| crystal | space group | system | functional | remark | result |
|---|---|---|---|---|---|
| TaSe2 | - | free-standing 2D crystal | PBEsol | doubtful | density of states N(E) averaged over approximately E_F ± 0.4 eV 0.643 states/eV per atom |
| MnAu2 | #139 | neutral point defect Au_Mn, 27-atom simulation cell | PBE | - | density of states N(E) averaged over approximately E_F ± 0.4 eV 0.397 states/eV per atom; spin polarisation in the vicinity of the Fermi level -15.05 %; net magnetic moment of the simulation cell (spin only) 31.68 μ_B; maximum site-projected spin moment 3.878 μ_B |
| IrAl3 | #221 | - | PBEsol | - | density of states N(E) averaged over approximately E_F ± 0.4 eV 0.286 states/eV per atom |
| Ga4Al3BN4As4 | #156 | point defect Se_As (next to 3 Al and 1 Ga), 1-in-8 replacement | revPBE | - | density of states N(E) averaged over approximately E_F ± 0.4 eV 0.098 states/eV per atom |
| B2 RuAl | - | point defect Ge_Al, 1-in-16 replacement | PBEsol | - | density of states N(E) averaged over approximately E_F ± 0.4 eV 0.697 states/eV per atom |
| TiBr3 | - | free-standing 2D crystal | WC | doubtful | density of states N(E) averaged over approximately E_F ± 0.4 eV 0.678 states/eV per atom; spin polarisation in the vicinity of the Fermi level 93.35 % |
| KNa3In2Al2 | P-4m2 | Pb substituting for In (site 2 of 2), 1 in 8 | PBE+D3 | - | density of states N(E) averaged over approximately E_F ± 0.4 eV 0.243 states/eV per atom |
| LiBi | #123 | - | PBEsol | - | density of states N(E) averaged over approximately E_F ± 0.4 eV 0.326 states/eV per atom |
| CaGeSi | #8 | point defect Zn_Si, 1-in-12 replacement | r2SCAN | doubtful: the average over energy may be far from the value at the Fermi level itself, and can even change the other way | density of states N(E) averaged over approximately E_F ± 0.4 eV 0.135 states/eV per atom |
| Ba7Ga4As9 | #59 | point defect La_Ba (10-fold site), 1-in-14 replacement | PBEsol | - | density of states N(E) averaged over approximately E_F ± 0.4 eV 0.084 states/eV per atom |
| MnInAl | Fmmm | - | r2SCAN | - | density of states N(E) averaged over approximately E_F ± 0.4 eV 0.515 states/eV per atom; spin polarisation in the vicinity of the Fermi level -26.80 %; maximum site-projected spin moment 2.659 μ_B |
| TaNi3 | #59 | point defect Ti_Ta, 1-in-8 replacement | PBE | - | density of states N(E) averaged over approximately E_F ± 0.4 eV 0.646 states/eV per atom |
| Ti2PtNiSi2 | P21/m | - | PBE | - | density of states N(E) averaged over approximately E_F ± 0.4 eV 0.511 states/eV per atom |
| Pd | - | - | PBEsol | doubtful | density of states N(E) averaged over approximately E_F ± 0.4 eV 1.582 states/eV per atom |
| Si4Ge3Sn | #156 | - | r2SCAN | - | density of states N(E) averaged over approximately E_F ± 0.4 eV 0.062 states/eV per atom |
| CdSiH6 | #148 | neutral point defect V_Cd, 32-atom simulation cell | PBEsol | - | density of states N(E) averaged over approximately E_F ± 0.4 eV 0.142 states/eV per atom |